Simulation summary

Ca₃CdO₄ [Cmmm, no. 65] by r2SCAN meta-GGA -> enthalpy of formation -2.74 eV per atom
HfNTa [Cmmm, no. 65] by r2SCAN meta-GGA -> enthalpy of formation -1.11 eV per atom
Co₂PdSn₄ [R3̄m, no. 166] by MACE-MPA-0 (machine-learned potential) -> polycrystalline shear modulus in the Voigt-Reuss-Hill approximation 39.30 GPa, Hill-averaged Young's modulus 104.1 GPa, elastic modulus C11 140.2 GPa, elastic modulus C12 79.16 GPa, elastic modulus C13 75.40 GPa, elastic modulus C33 150.9 GPa
GeMo₂Sb₂Si [P4̄m2, no. 115] by HSE06 hybrid DFT -> V/N 17.5 Å^3/atom